crystal  space group  case  theory  result
monoclinic CaMn16O32  Pm  -  r2SCAN+U  volume 11 Å³ per atom
orthorhombic MgPd2Sn2  Pmmn  -  r²SCAN  density 8.00 g/cm³; energy above competing phases -1 meV/atom; cohesive energy 3.82 eV/atom; states at Fermi level 0.31 per eV per atom
monoclinic SnSbSe  C2/m  -  HSE06  computed least direct gap 1.13 eV; computed band gap with spin-orbit coupling 0.58 eV
antiperovskite K3OBr  -  compare: mixture  GGA-PBEsol  band gap in PBEsol 0.92 eV